Computed values

1. hexagonal Zr3Os3BP2 [P-62m], (11-21) facet: GGA-PBEsol surface energy 2.02 J/m²
2. monoclinic Al15GeTe8S16 [Cm], (110) facet: r2SCAN+rVV10 surface energy 0.54 J/m²
3. tetragonal ScVSi [P4/nmm], (001) facet: r²SCAN surface energy 1.12 J/m²
4. rhombohedral Ba2SbBr [R-3m], (0001) facet: r²SCAN surface energy 0.27 J/m²
5. orthorhombic BiAsO3 [P212121], (110) facet: r²SCAN surface energy 0.35 J/m²
6. orthorhombic BaSrGe [Pnma], (100) facet: r²SCAN surface energy 0.53 J/m²
7. trigonal GeSi4Br2 [P-3m1], (10-12) facet: r2SCAN+D4 surface energy 0.77 J/m²
8. monoclinic CsV4O10 [C2/m], (31-1) facet: r²SCAN surface energy 0.35 J/m²